We ran SevenNet-l3i5 (machine-learned potential) on InNiSb (F4̄3m, No. 216) and found that its incompressibility is 80 GPa.

When Hf₂AgCu (110) (P4mm, No. 99) (14.1 Å thick) is calculated with r2SCAN+SOC, the vacuum work function is 4.33 eV.

When Na₂TiTeO₆ (112̄0) (R3̄, No. 148) (10.8 Å thick) is calculated with r²SCAN, the ionization energy is 7.07 eV.

We ran PET-OMAD-S (machine-learned potential) on neutral Sn on the Ti site (Sn_Ti) in WTi₂SnS₈ (C2/m, No. 12) (36-atom cell, μi = μi(pure element)) and found that its energy of formation is 3.02 eV.

When Co₄Ag₄Cu₃Ru (Cm, No. 8) is calculated with GGA-PBEsol (remark: doubtful: the cell and its end members may not have kept one structure), the excess enthalpy over a mechanical mixture of P2/m CoAgCu and P2/m CoAgRu is 13.73 meV/atom.

When a Nb-for-Cr substitution (Nb_Cr) in CrO₂F₂ (P2₁/c, No. 14) (1 in every 8 substituted) is calculated with r2SCAN+rVV10 (remark: doubtful: this method may have relaxed the cell to another structure than the given one), the substitution energy E_sub is -1.49 eV.

When a neutral missing Zn atom (V_Zn) (site 1 of 2) in Mg₃Zn₄O₇ (C2/m, No. 12) (calculated in a cell of 42 atoms) is calculated with r2SCAN+D3(BJ)-ATM, the cell spin magnetic moment is 1.982 μ_B and the largest atomic spin magnetic moment is 0.187 μ_B.

When the (110) surface of Y2ScZn (P4mm) (9.7 Å film) is calculated with r²SCAN, the DOS within ~0.2 eV of EF is 1.399 states/eV per atom.